DFT results

compound	symmetry	system	method	remark	result
tetragonal Ra$_2$FeWO$_6$	#139	temperature: 300	r2SCAN+U	-	relative weight of four-phonon processes in the scattering of heat-conducting phonons at room temperature (r2SCAN+U Boltzmann transport) 5.8 %; thermal-conductivity-weighted median phonon mean free path Λ$_{50}$ at room temperature (Boltzmann transport, r2SCAN with Hubbard U) 35.2 nm
MgNiP2O7	P1	-	r2SCAN+U	-	modulus of elasticity in shear 62 GPa; modulus of elasticity 159 GPa
tetragonal CaSn$_4$Te$_5$	#139	-	r2SCAN+rVV10	-	r2SCAN Boltzmann-transport lattice thermal conductivity κ$_l$ along the best-conducting direction at room temperature 1.84 W/(m K)
monoclinic Sc$_4$MgO	#15	-	r²SCAN	the magnetic order is undecided	maximum local magnetic moment 0.17 μB; μ$_{0M}$ 0.18 T; Fermi-level spin polarization magnitude 26 %; ferromagnetic stabilization energy relative to the lowest competing magnetic order 2 meV per magnetic atom
orthorhombic KCuS$_2$	#63	-	r2SCANh	-	atomic volume 29.2 Å^3/atom
hexagonal AgI	#186	-	a model fitted to full electron-phonon transport (PBEsol, on bands fitted to HSE06's, with spin-orbit coupling)	-	optimal orientation-averaged n-type S²σ from a model fitted to full e-ph matrix elements 4.7 μW/(cm K²)
HgGe2Si2O7	P-1	start: r²SCAN	GW (G0W0 from r2SCAN)	-	calculated energy gap 5.56 eV
K2ThCl6	Pbcn	-	HSE	-	calculated energy gap 5.33 eV
orthorhombic Sr$_5$Pd$_4$S	#71	-	r²SCAN	-	bulk modulus 44 GPa
rhombohedral Ba$_6$Ni$_5$O$_{15}$	#155	temperature: 300	Boltzmann equation in r2SCAN+U	-	mean relative phonon linewidth at room temperature (r2SCAN+U) 6.4 %; relative contribution of phonon coherences to the lattice thermal conductivity at room temperature (BTE, r2SCAN+U) 23.10 %
triclinic Cu$_2$ZnSnSeS$_3$(110)	#1	-	r²SCAN	may be polar	surface energy γ 0.49 J m-2
rhombohedral KBaTiTaO$_6$	#160	-	r²SCAN	without LO-TO splitting	highest-frequency Γ mode without LO–TO splitting 848 cm⁻¹
cubic ordered Mg$_{0.25}$Cd$_{0.75}$Se	#215	-	r2SCAN+rVV10	-	modulus of elasticity in shear 15 GPa; modulus of elasticity 41 GPa
Hf2WTe2	I4/mmm	-	r2SCAN+rVV10	-	formation enthalpy -0.52 eV/atom
rhombohedral In$_2$Al$_3$BiSb$_4$	#160	wavelength: 980, thickness: 1000, diameter: 20, bias: 1, gap: HSE06, bands: hse06	AMSET (on HSE06's bands)	-	electron mobility in the photodiode 4166.3 cm²/(V s); mobility μ$_p$ of holes in the photodiode material 1068.4 cm²/(V s)
TlPO3	Pnma	-	HSE	-	calculated lowest direct bandgap 5.35 eV